DFT results

Al2TeSe4 in I4/m
functional: r2SCAN+rVV10 shifted to the HSE06 gap
calculated absorption threshold measured from the band-gap energy: 0.39 eV
optical absorption edge at 10 μm⁻¹ (direct transitions only): 2.78 eV
direct absorption coefficient at 589 nm: 0.00 per μm
η_max of an ideal 0.5 μm thick solar cell (direct transitions only): 9.0 %

C15H9F5N2O in P-1
functional: r2SCAN+rVV10 shifted to the HSE06 gap
calculated absorption threshold measured from the band-gap energy: 0.08 eV
optical absorption edge at 10 μm⁻¹ (direct transitions only): 2.94 eV
direct absorption coefficient at 589 nm: 0.00 per μm
η_max of an ideal 0.5 μm thick solar cell (direct transitions only): 4.8 %

monoclinic CsCrP2O2Se4S in C2
functional: r2SCAN+rVV10 shifted to the HSE06 gap
calculated absorption threshold measured from the band-gap energy: 0.02 eV
optical absorption edge at 10 μm⁻¹ (direct transitions only): 0.95 eV
direct absorption coefficient at 589 nm: 19 per μm
η_max of an ideal 0.5 μm thick solar cell (direct transitions only): 29.9 %

RbPaSe2Cl in P21/m
functional: r2SCAN+rVV10 shifted to the HSE06 gap
calculated absorption threshold measured from the band-gap energy: 0.07 eV
optical absorption edge at 10 μm⁻¹ (direct transitions only): 4.55 eV
direct absorption coefficient at 589 nm: 0.00 per μm
η_max of an ideal 0.5 μm thick solar cell (direct transitions only): 11.6 %

triclinic PdSe4S2Br2 in P-1
functional: r2SCAN+rVV10 shifted to the HSE06 gap
calculated absorption threshold measured from the band-gap energy: 0.22 eV
optical absorption edge at 10 μm⁻¹ (direct transitions only): 2.71 eV
direct absorption coefficient at 589 nm: 1.4 per μm
η_max of an ideal 0.5 μm thick solar cell (direct transitions only): 21.7 %

Li4RhGeO6 in C2
functional: r2SCAN shifted to the HSE06 gap
calculated absorption threshold measured from the band-gap energy: 0.01 eV
optical absorption edge at 10 μm⁻¹ (direct transitions only): 1.81 eV
η_max of an ideal 0.5 μm thick solar cell (direct transitions only): 24.8 %

monoclinic CuSc2NpO8 in C2/m
functional: r2SCAN shifted to the HSE06 gap
remark: Its Cu is formally divalent, but has no moment here. Opposed spins weren't tried, and may lie lower and have a far wider gap, so this state and its values may be false
calculated absorption threshold measured from the band-gap energy: 0.83 eV
optical absorption edge at 10 μm⁻¹ (direct transitions only): 2.95 eV
direct absorption coefficient at 589 nm: 0.021 per μm
η_max of an ideal 0.5 μm thick solar cell (direct transitions only): 11.0 %

orthorhombic BaYCuTe3 in Cmcm
functional: r2SCAN+rVV10 shifted to the HSE06 gap
calculated absorption threshold measured from the band-gap energy: 0.74 eV
optical absorption edge at 10 μm⁻¹ (direct transitions only): 2.90 eV
direct absorption coefficient at 589 nm: 2.5 per μm
η_max of an ideal 0.5 μm thick solar cell (direct transitions only): 15.6 %

tetragonal KIn2I3 in I4/mmm
functional: r2SCAN+rVV10 shifted to the HSE06 gap
calculated absorption threshold measured from the band-gap energy: 0.02 eV
optical absorption edge at 10 μm⁻¹ (direct transitions only): 2.87 eV
direct absorption coefficient at 589 nm: 1.6 per μm
η_max of an ideal 0.5 μm thick solar cell (direct transitions only): 20.1 %

monoclinic ZnSb2 in P21/c
functional: r2SCAN+rVV10 shifted to the HSE06 gap
calculated absorption threshold measured from the band-gap energy: 0.17 eV
optical absorption edge at 10 μm⁻¹ (direct transitions only): 1.77 eV
direct absorption coefficient at 589 nm: 23 per μm
η_max of an ideal 0.5 μm thick solar cell (direct transitions only): 26.2 %

Tl3AgNp2S6 in C2/m
functional: r2SCAN+rVV10 shifted to the HSE06 gap
calculated absorption threshold measured from the band-gap energy: 0.19 eV
optical absorption edge at 10 μm⁻¹ (direct transitions only): 2.42 eV
direct absorption coefficient at 589 nm: 4.0 per μm
η_max of an ideal 0.5 μm thick solar cell (direct transitions only): 21.8 %

tetragonal CsRbPbCl4 in I4mm
functional: r2SCAN shifted to the HSE06 gap + spin-orbit coupling
calculated absorption threshold measured from the band-gap energy: 0.00 eV
optical absorption edge at 10 μm⁻¹ (direct transitions only): 3.79 eV
direct absorption coefficient at 589 nm: 0.00 per μm
η_max of an ideal 0.5 μm thick solar cell (direct transitions only): 13.9 %